Calculated properties

* YZr<sub>3</sub>Ru<sub>4</sub> in R-3m, rhombohedral: r²SCAN bare intraband plasma frequency ħω_p 5.03 eV, lowest plasmon excitation energy 11.59 eV, α<sub>s</sub> (opaque sample) 45 %, T<sub>lum</sub> (film thickness 10 nm) 26 %, energy width ΔE of the hyperbolic window 0.00 eV, avg. Im ε<sub>inter</sub> for λ from 800 to 2500 nm 23
* Sr<sub>4</sub>P in Pm-3m, cubic: r²SCAN+rVV10 bare intraband plasma frequency ħω_p 1.60 eV, lowest plasmon excitation energy 4.34 eV, transparency window width above the plasmon energy 0.00 eV, α<sub>s</sub> (opaque sample) 58 %, T<sub>lum</sub> (film thickness 10 nm) 49 %, avg. Im ε<sub>inter</sub> for λ from 800 to 2500 nm 16